First-principles data

formula  space group  method  remark  net magnetization [μ_B/atom]
Ba2FeWO6  Fm-3m  DFT (r2SCAN)  -  0.4
Sc₃Zr₃Ni₂  Cm  DFT (r2SCAN)  the magnetic order is undecided  0.2
magnesium telluride (MgTe)  Cmcm  HSE06+D3  -  0.0
K₃W₃O₁₀  Cmcm  DFT (r2SCAN)  -  0.0
Ca₇La₁₆ZnSn₈O₄₈  P-1  hybrid DFT (HSE06)  -  0.0
Ca₆La₁₄BeSn₇O₄₂  P1  hybrid DFT (HSE06)  -  0.0
CsKPtTe₃  P-1  r2SCAN+rVV10  -  0.0
In14CrGe6S28  P-1  r2SCANh  the magnetic order is undecided  0.1